DFT results

r²SCAN+rVV10 run on Pca2_1 HfO₂ (001) slab in vacuum (6 cation layers), polar axis c, at -1.5% biaxial strain, bare, faces named by its polarization as cut (remark: not checked against measurements; the film left that phase as it relaxed, and what it became depends on the search) finished: mean cation–anion bond length in cation layer 1 (numbered from the positively polarized face) = 2.042 angstrom, mean cation–anion bond length in cation layer 2 (numbered from the positively polarized face) = 2.099 angstrom, mean cation–anion bond length in cation layer 3 (numbered from the positively polarized face) = 2.106 angstrom, mean cation–anion bond length in cation layer 4 (numbered from the positively polarized face) = 2.106 angstrom, mean cation–anion bond length in cation layer 5 (numbered from the positively polarized face) = 2.099 angstrom, mean cation–anion bond length in cation layer 6 (numbered from the positively polarized face) = 2.042 angstrom
r²SCAN+rVV10 run on a free-standing (-111) film of 3 cation layers cut from monoclinic (P21/c) ZrO2, with 4 × (O replaced by 2 F) on each face per 44 Å² cell (remark: not checked against measurements) finished: avg. bond length (cation layer no. 1 from the surface, top/bottom avg.) = 2.111 angstrom, avg. bond length (cation layer no. 2 from the surface, top/bottom avg.) = 2.136 angstrom
r²SCAN+rVV10 run on a free-standing (010) film of 6 cation layers cut from monoclinic (P21/c) Hf0.5Zr0.5O2, Hf and Zr in alternate planes, 2×1 cell, bare (remark: not checked against measurements) finished: avg. bond length (cation layer no. 1 from the surface, top/bottom avg.) = 2.084 angstrom, avg. bond length (cation layer no. 2 from the surface, top/bottom avg.) = 2.136 angstrom, avg. bond length (cation layer no. 3 from the surface, top/bottom avg.) = 2.127 angstrom